Calculated properties

Formula & Symmetry & Method & Rigidity modulus [GPa] & Tensile modulus [GPa] \\
\hline
Ta2GaC MAX phase & P63/mmc & r2SCAN+rVV10 & 124 & 312 \\
Tb$_{5}$As$_{4}$Te & Immm & r²SCAN & 54 & 133 \\